Simulation summary

Crystal & Case & Method & Remark & Os 4f7/2 BE (vs. E_vac, one-point calibration to experiment) [eV] \\
\hline
gaseous bis(cyclopentadienyl)osmium (OsCp2) & Os atom (bonded to 10 C), isolated molecule & RPBE ΔSCF on r²SCAN+rVV10 geometries & its lab check passed, but lacked some of these elements; its calibration, in a metal, may not carry over; less sure for a transition metal in a compound & 55.89 \\